Simulation summary

C-doped m-ZrO2 (P21/c), 1.56% of anion sites substituted, with 1.56% compensating O vacancies, Zr32CO62 supercell, zero stress / PBEsol (remark: not checked against measurements) / smallest pseudocubic lattice constant: 5.140 angstrom / length of the middle pseudocubic axis: 5.208 angstrom / longest pseudocubic lattice parameter: 5.310 angstrom
aqueous conversion of [Fe(NO3)(OH)(H2O)4] (octahedral, quintet, ligand bound by 1 O) to [Fe(NO3)(OH)(H2O)2] (trigonal bipyramidal, quintet, ligand bound by 2 O), balanced by liquid water; ligand, in any protonation state: nitrate / PBE0-D3(BJ)/SMD//B3LYP-D4 with no outer waters (remark: not checked against measurements) / standard Gibbs energy difference (products − reactants) at 25 °C: -5.9 kJ mol⁻¹
interstitial O near the a-Al2O3/a-InGaZn4O7 interface, within amorphous Al2O3, 5.1 Å off interface 1, attached to 3 Al in charge state q = 0, to 3 Al in charge state q = -2 / HSE06 (remark: one site in one model; the defect moves or rebonds away from this site; not converged with the cell's size; this method missed its lab check) / effective correlation energy U for defect charge q = -1: 0.06 eV
excess Mo atom in non-crystalline TiSi2O6, average of the lowest-energy sites of the cells / PBEsol on r²SCAN geometries (remark: not checked against measurements; a learned potential made the glass; charge or spin leaves the guest in some cells; an electronic state is unsure) / transition level ε(0/+) measured from the VBM: 2.96 eV
gas-phase reaction MoI4 + H2O2 → Mo(OOH)I3 + HI / ωB97M-V//ωB97X-D3(BJ) / Eckart tunneling correction factor for the highest transition state at 100 °C: 1.5 / Eckart tunneling correction factor for the highest transition state at 200 °C: 1.3 / Eckart tunneling correction factor for the highest transition state at 300 °C: 1.2 / Eckart tunneling correction factor for the highest transition state at 400 °C: 1.2
bare TiN(100), P atom (in Cl2P; bonded to 2 Cl, and to Ti of the surface) of reacted PCl3 (split into Cl2P (on Ti) and Cl (on Ti)), coverage 0.86 per nm² / r²SCAN ΔSCF on r²SCAN+rVV10 geometries (remark: not checked against measurements; other products may be lower) / P 2p3/2 BE shift from P with 3 bonded Cl neighbors in PCl3 vapor (WF of the adsorbate-free surface added): -6.92 eV / phosphorus 2p3/2 chemical shift (initial-state part, relative to phosphorus bonded to 3 Cl in PCl3 vapour, after adding the work function of the surface without adsorbates): -3.36 eV / final-state (FS) term of the P 2p3/2 CLS (ref. P bound to 3 Cl in PCl3 gas, adsorbate-free surface WF added): -3.56 eV
reaction Al(CH3CH(CH2)CH3)2Cl* → Al(CH3CH(CH2)CH3)Cl* + CH3CH(CH2)CH3* on Al/Cu-terminated η2-CuAl(001) (axes b < c < a) / optB88-vdW//rev-vdW-DF2 (remark: this method puts whole depositions too far uphill) / reaction energy with each species adsorbed separately: -0.16 eV
Mg3CdTe4 (P-43m), Cr_Cd center, ordered phase of the alloy / r²SCAN+rVV10 / minimum Cr–Te interatomic distance in charge state +1: 2.67 angstrom / off-center distance of the Cr dopant, charge state +1: 0.09 angstrom
α-aluminum(III) oxide, Al_i center, net magnetization 1 μB (q = +2), 0 μB (q = +1) / HSE06 + one-dimensional multiphonon theory (remark: one charge is never the lowest (negative U); from an extrapolated curve; near or past the s-wave limit, so it only shows fast capture; such values missed their lab check badly, and real capture can be far faster) / direct nonradiative multiphonon electron capture cross section at T = 300 K, initial charge state +2: 2.6e-12 cm² / direct nonradiative multiphonon electron capture cross section at T = 150 K, initial charge state +2: 5.2e-12 cm² / direct nonradiative multiphonon electron capture cross section at T = 450 K, initial charge state +2: 1.7e-12 cm² / direct multiphonon electron capture coefficient at 300 K for the defect in charge state +2: 5e-05 cm³/s / activation energy of the electron capture cross-section near 300 K, charge state +2: -0.03 eV
H3O⁺-assisted hydrolysis of SiH(GeH3)(OH)–GeH3 (a cluster mimicking SiGe) at the Si–Ge bond in water, microsolvated by 3 additional H2O, c(etchant) = 1 mol/L, direct path without an adduct / r²SCAN-D4/SMD//B3LYP-D4 (remark: this method missed its lab check; in ωB97M-V/SMD it lies below a neighboring minimum, so is no barrier from that side; probably too high, as the hydronium must stay beside the bond) / G_rel of the 2nd TS (2 H transfers, T = 25 °C, zero at isolated reactants): 94.5 kJ mol⁻¹
excess Co atom in non-crystalline GeO2, average of the lowest-energy sites of the cells / r2SCAN (remark: not checked against measurements; a learned potential made the glass) / transition level ε(0/2+) measured from the VBM: 2.22 eV
a-InZnO (In:Zn = 1:2), Zn atom (neighbours O at 2.03, 2.06, 2.11 and 2.28 Å; H at 1.65 Å; nearest metal Zn at 2.80 Å; 1.65 Å from the defect) at an O vacancy holding one H (charge -1; as H on metal; the missing O was bonded to 4 Zn; nearest metals Zn at 1.7 Å, Zn at 1.8 Å, Zn at 2.3 Å, Zn at 3.2 Å and Zn at 3.4 Å) / HSE06 on r²SCAN geometries (remark: such values missed their lab check; a learned potential made the glass; it may ionize in a larger cell; metals trap two of the electrons, and in HSE06 such forms are almost never as stable as charge +1; includes a lasting rearrangement of the glass) / ⁶⁷Zn C_Q: -17.0 MHz / quadrupolar asymmetry parameter η_Q: 0.43
a-InGaO (In:Ga = 1:5), O atom (bonded to 3 Ga; 2.55 Å from the defect) at an O vacancy (charge +2; the missing O was bonded to 3 Ga; nearest metals Ga at 2.2 Å, Ga at 2.6 Å, Ga at 2.9 Å, Ga at 3.1 Å and Ga at 3.1 Å) / HSE06 on r²SCAN geometries (remark: such values missed their lab check; a learned potential made the glass) / oxygen-17 quadrupolar coupling C_Q: 6.91 MHz
2 B_Mg + 2 N_O in 16-formula-unit rock-salt MgO, lowest arrangement found, stress-free, space group Cc / LDA (remark: not checked against measurements; the rock-salt cell is probably only metastable) / computed band gap E_g: 4.08 eV
isolated Zn adatom at the A step of stepped Rh(111) (square microfacet) / RPBE (remark: the same calculation in r2SCAN+rVV10 missed its lab check on barriers) / terrace migration energy for hopping, upper terrace: 0.089 eV / activation energy for adatom hopping along the foot of the step: 0.398 eV / descent saddle-point energy for the hop mechanism, relative to the upper-edge adsorption site: 0.184 eV / ΔE_ES for the hopping mechanism, E_TS(descent) − E_TS(terrace): 0.119 eV / activation energy for step descent via the exchange mechanism, starting at the upper edge: 0.717 eV / additional step-edge barrier for exchange descent, taken as descent saddle energy minus terrace saddle energy: 0.652 eV
polar orthorhombic (Pca21) Hf0.25Zr0.75O2 with Ca on 6.25% of the cation sites and compensating vacancies on 3.12% of the O sites, stress-free, one quasi-random Zr23Hf7Ca2O62 cell, single domain, axis 1 the long one and 3 along the polarization as counted from fluorite / HSE06 (remark: not checked against measurements) / elastic stiffness constant C44: 82 GPa / elastic stiffness constant C55: 68 GPa / elastic stiffness constant C66: 101 GPa
clean monoclinic ZrO2(001), ordered monolayer of the amine C8H19N (R-NH2 → RNH2*, R = octyl) / BEEF-vdW on rev-vdW-DF2 geometries (remark: this kind of calculation missed its lab check; at one density or more, includes a rearrangement of the surface) / more stable of the coverages 2.48 and 3.73 by energy per molecule: 2.48 molecules/nm²
gaseous SiF(NMe2), name: (dimethylamido)fluorosilicon / G0W0@ωB97X-D3(BJ)//ωB97X-D3(BJ) / binding energy of occupied level 7, counted from the highest, with levels of like energy grouped: 16.0 eV / binding energy of occupied level 8, counted from the highest, with levels of like energy grouped: 16.1 eV / binding energy of occupied level 9, counted from the highest, with levels of like energy grouped: 16.8 eV / binding energy of occupied level 10, counted from the highest, with levels of like energy grouped: 17.9 eV
clean Si0.5Ge0.5(100)-p(2×2) with buckled dimers, N atom (bonded to 2 C and Si, and to Si of the surface) of intact adsorbed SiMe2(NMe2)2, coverage = 0.82/nm2 / HSE06 ΔSCF on r²SCAN+rVV10 geometries (remark: its lab check passed, but had no case like this; one random arrangement of the alloy; at best metastable, as a reacted form is lower) / N 1s BE (vs. E_vac of the adsorbate-free surface, one-point calibration to experiment): 405.18 eV
a-InZnO (In:Zn = 1:3), In atom (bonded to 5 O; 3.46 Å from the defect) at interstitial H (charge -1; as H on metal; nearest metals Zn at 1.7 Å, Zn at 1.8 Å, Zn at 2.4 Å, Zn at 3.0 Å and Zn at 3.3 Å) / r2SCAN (remark: such values missed their lab check, which had only other elements; a learned potential made the glass; it may ionize in a larger cell; usually not the lowest form at this charge) / ¹¹⁵In nuclear quadrupole coupling constant (C_Q): 149 MHz / quadrupolar asymmetry parameter η_Q: 0.80
Bi on Ti's site in amorphous TiN, mean over sites / r2SCAN (remark: not checked against measurements; a learned potential made the glass) / ΔE_sub, reference: bulk Bi, bulk Ti: 5.95 eV
amorphous-state HfOF2, reaction Hf* + 4 F* + 2 PMe3(g) → Hf vacancy + HfF4(PMe3)2(g) at a top Hf atom (originally bonded to 6 F), simulation cell with a 1.39 nm² cross-section parallel to the surface / RPBE//r²SCAN+rVV10 (remark: not checked against measurements; one site of one small amorphous model) / overall reaction energy, normalised to the number of atoms removed: 0.01 eV
unsupported ultrathin film of rutile-phase TiO2 (P42/mnm) consisting of 6 cation planes parallel to (110), p(2×1), clean surfaces, 1 substitutional Mg at Ti sites with 1 O vacancy per 38 Å² cell, dopants in the middle of the film / r²SCAN+rVV10 (remark: not checked against measurements; the k-mesh can miss a band edge) / ionisation potential referenced to the higher of the two faces' vacuum levels: 7.75 eV / ionisation potential referenced to the lower of the two faces' vacuum levels: 7.40 eV / χ (face with higher E_vac): 5.63 eV / electron affinity E_ea of the termination with the lower vacuum energy: 5.28 eV / computed band gap E_g (counting any surface states): 2.12 eV
the aqueous equilibrium [MoO(OH)3(H2O)] + C2H5NO2 ⇌ [MoO(C2H4NO2)(OH)2(H2O)] + H2O, ligand, in any protonation state: glycinate / PBE0-D3(BJ)/SMD//B3LYP-D4 with no outer waters (remark: not checked against measurements, and ωB97M-V/SMD's mean absolute error on binding constants is 9.3 log units) / common logarithm of the reaction equilibrium constant at 25 °C: 3.0